Task: estimate the PBEsol on HSE06 geometries result for Ag substituting for Mg in cubic magnesium oxide (MgO) (Fm-3m) (charge +2, spin 1/2, about D4h symmetry, nucleus: Ag with 6 O at 2.02 to 2.17 Å, part of the defect and with the most spin) (remark: transition-metal guests' couplings missed their lab check; the orbital term is left out, and may be large).
Answer: (A∥ − A_iso)/2 for ¹⁰⁷Ag -21.5 MHz